First-principles data

Compound; Symmetry; System; Theory; Remark; Result
Ba1 O6 Sr1 Te1 Zn1 (111) surface; F-43m, no. 216; -; r2SCAN meta-GGA; -; surface energy σ 1.04 J/m^2
Sb1 Te2; C2/m, no. 12; -; rev-vdW-DF2; -; atomic volume 33.6 Å^3/atom
F3 Mg3 N1; Pm-3m, no. 221; gap: HSE06, wavelength: 589, thickness: 500; r2SCAN meta-GGA; -; computed E_P at the smallest direct gap 5.50 eV
Cu3 Ga2 Mn3; R3m, no. 160; -; r2SCAN meta-GGA; -; computed energy gap 0.00 eV
Mg1 S3 Zn2 (100) surface; Cmc21, no. 36; -; band alignment in G0W0 (on r2SCAN's bands); -; "IP (G0W0) 7.77 eV; G₀W₀ band-edge margin for HER at pH 7 0.64 eV; hole driving force for water oxidation (G0W0, pH 7) 2.52 eV; limiting driving force for water splitting at pH 7 on the most stable surface (G0W0) 0.64 eV"
CoS; F-43m; -; r2SCAN meta-GGA; -; net spin moment 0.00 μB per atom
Ba2 Bi1; I4/mmm, no. 139; -; r2SCAN meta-GGA; -; B_0 23 GPa
Hg3BeTe4; P-43m; -; r2SCAN meta-GGA; -; atomic volume 31.8 Å^3/atom
2H-silicon carbide; P63mc, no. 186; Sb at the Si position (SbSi); a hydrogen-like model (on r2SCAN's band mass); a hydrogen-like estimate; "HSE06 donor ionization energy 0.05 eV; deepest defect energy level above the VBM or below the CBM, whichever is closer (DFT-HSE06) 0.05 eV"
Ir1 O1 Ti3; I4/mcm, no. 140; -; r2SCAN meta-GGA; -; computed energy gap 0.00 eV
Ag1 Ti4 Zn1; P4/mmm, no. 123; -; r2SCAN meta-GGA; -; enthalpy of formation -0.11 eV atom⁻¹
In3 La2 Pt4; C2/m, no. 12; -; r2SCAN, harmonic; -; "softest optical mode frequency at the Γ point (r2SCAN, negative for an unstable mode) 43 1/cm; r2SCAN wavenumber of the highest optical mode at Γ excluding the non-analytical term 221 1/cm; lowest cell-doubling phonon frequency (r2SCAN, negative if imaginary) 20 1/cm; frequency of the leading phonon instability in r²SCAN (negative, 0 if no mode is unstable) 0 1/cm; highest lattice vibrational frequency from the r2SCAN meta-GGA 225 1/cm; average phonon frequency (r2SCAN) 94 1/cm"